Within r²SCAN, tetragonal ScMnPd14 [P4/mmm] is found to have a saturation magnetic polarisation Js of 0.31 T and a spin polarisation at the Fermi level of -28 %.

Within r²SCAN, tetragonal Zr2SiP3 [P-4m2] is found to have a Zr 4d PDOS at EF (states/eV/Zr atom) of 0.28, a Si 3p PDOS at EF (states/eV/Si atom) of 0.16 and a P 3p PDOS at EF (states/eV/P atom) of 0.23.